DFT results

compound, space group, system, functional, remark, result
wurtzite GaN, P63mc, "Si on Ga's site next to a vacancy of Ga, net spin 1 μB at charge -1 and 0 μB at charge -2", HISS, "from an extrapolated curve; such barriers missed their lab check, and real ones can be far lower", classical hole capture barrier at charge -2 from the configuration coordinate diagram 1.05 eV
InGaZnO4, "P2/m, no. 10", "complex of the In vacancy and a Mg dopant on a Zn site (V_In–Mg_Zn), with an ordered cation distribution, In sublattice site surrounded by 6 O at 2.19 Å on average, net spin moment 1 μB when the charge is -2 and 0 μB when it is -3", hybrid DFT (HSE06), "the same atoms are lower as another defect; the pair isn't bound at some charges; the carrier changes its orbital on the way; from an extrapolated curve; such barriers missed their lab check, and real ones can be far lower", classical hole capture barrier at charge -3 from the configuration coordinate diagram 0.06 eV
monoclinic HfO2, "P21/c, no. 14", "W interstitial (W_i), spin state with total moment 1 μB for defect charge +5 and 0 μB for defect charge +4", HISS, "the spin is unsure; an unsure charge correction; the host also self-traps holes; such barriers missed their lab check, and real ones can be far lower", "classical hole capture barrier at charge +4 from the configuration coordinate diagram 0.63 eV; Marcus hole-capture barrier, q = +4 0.58 eV"
Si, -, "complex of In on a lattice site and In on a lattice site (In_Si–In_Si), spin state with total moment 0 μB for defect charge 0 and 1 μB for defect charge -1", DD-r2SCAN, "from an extrapolated curve; such barriers missed their lab check, and real ones can be far lower", "classical barrier to electron trapping by the defect in charge state 0, from configuration-coordinate curves 0.06 eV"
wurtzite AlN, P63mc, "Au on Al's site, net spin 3 μB at charge +1 and 2 μB at charge 0", DFT (r2SCAN), "such barriers missed their lab check, and real ones can be far lower", "classical hole capture barrier at charge 0 from the configuration coordinate diagram 0.04 eV; Marcus hole-capture barrier, q = 0 0.04 eV"
rutile TiO2, "P42/mnm, no. 136", "Cu dopant on a Ti site (Cu_Ti), spin state with total moment 1 μB for defect charge -2 and 0 μB for defect charge -3", DD-r2SCAN, "a lower electronic state was found; depends on the cell's size; such barriers missed their lab check, and real ones can be far lower", "classical barrier to electron trapping by the defect in charge state -2, from configuration-coordinate curves 0.00 eV; Marcus-theory energy barrier to electron capture, initial charge -2 0.01 eV"
baddeleyite (ZrO2), -, "C dopant on an O site (C_O), 4-fold Zr-coordinated O site, mean distance 2.21 Å, total magnetic moment 1 μB for q = +1 and 0 μB for q = 0, metastable configuration for q = +1", HISS, "one charge is never the lowest (negative U); the host also self-traps holes; such barriers missed their lab check, and real ones can be far lower", "classical hole capture barrier at charge 0 from the configuration coordinate diagram 1.13 eV; Marcus hole-capture barrier, q = 0 1.08 eV"
c-In2O3, -, "complex of the In vacancy and a Mo dopant on an In site (V_In–Mo_In), on In bonded to 6 O at 2.19 Å on average and In bonded to 6 O at 2.19 Å on average, magnetization 0 μB per cell at charge +2 and 1 μB per cell at charge +1, not the lowest-energy form at charge +1", HISS, "one charge is never the lowest (negative U); such barriers missed their lab check, and real ones can be far lower", "classical barrier to electron trapping by the defect in charge state +2, from configuration-coordinate curves 0.00 eV; Marcus-theory energy barrier to electron capture, initial charge +2 0.00 eV"
hexagonal La2O3, P-3m1, "Cr on La's site, net spin 5 μB at charge -2 and 4 μB at charge -3", hybrid DFT (HSE06), "one charge is never the lowest (negative U); the spin is unsure; it has rearranged away from the named sites; such barriers missed their lab check, and real ones can be far lower", "classical barrier to electron trapping by the defect in charge state -2, from configuration-coordinate curves 0.06 eV"
Ge, -, "complex of C on a lattice site and Bi on a lattice site (C_Ge–Bi_Ge), spin state with total moment 1 μB for defect charge 0 and 0 μB for defect charge -1", hybrid DFT (HSE06), "from an extrapolated curve; such barriers missed their lab check, and real ones can be far lower", "classical barrier to electron trapping by the defect in charge state 0, from configuration-coordinate curves 0.00 eV; classical hole capture barrier at charge -1 from the configuration coordinate diagram 0.41 eV"
rhombohedral perovskite LaAlO3, -, "Al vacancy (V_Al), spin state with total moment 0 μB for defect charge -1 and 1 μB for defect charge -2", DFT (r2SCAN), "one charge is never the lowest (negative U); the spin is unsure; one vibration describes it poorly; from an extrapolated curve; such barriers missed their lab check, and real ones can be far lower", "classical barrier to electron trapping by the defect in charge state -1, from configuration-coordinate curves 0.02 eV"
zircon (ZrSiO4), -, "Zr vacancy (V_Zr), spin state with total moment 1 μB for defect charge -1 and 0 μB for defect charge -2", DD-r2SCAN, "one charge is never the lowest (negative U); the carrier changes its orbital on the way; from an extrapolated curve; such barriers missed their lab check, and real ones can be far lower", classical hole capture barrier at charge -2 from the configuration coordinate diagram 0.10 eV